DFT results

Calculations on TiBi2O5 in Cmc2_1, no. 36 with a fit to the RPA's screening (on r2SCAN's bands) yield an inverse range of the screening of 1.31 Å⁻¹.

Calculations on Lu2BaO4 in Pnma, no. 62 with a fit to the RPA's screening (on r2SCAN's bands) yield an inverse range of the screening of 1.44 Å⁻¹.

Calculations on GaMgAgSe3 in Cm, no. 8 with a fit to the RPA's screening (on r2SCAN's bands) yield an inverse range of the screening of 1.18 Å⁻¹.

With a fit to the RPA's screening (on r2SCAN's bands), we obtain for beta-lithium gallium oxide an inverse range of the screening of 1.37 Å⁻¹.

With a fit to the RPA's screening (on r2SCAN's bands), we obtain for thorium germanate in I4_1/a, no. 88 an inverse range of the screening of 1.44 Å⁻¹.